DFT results

* V_O–H complex near the a-HfO2/a-In2O3 interface, at a depth of 2.4 Å in amorphous In2O3 from interface 1: DFT (r2SCAN) (remark: one site in one model; shallow levels aren't counted; the passivant doesn't stay bonded at the defect; includes a wider rearrangement of the stack) stable charge q between the valence and conduction band edges of a-In2O3 3 e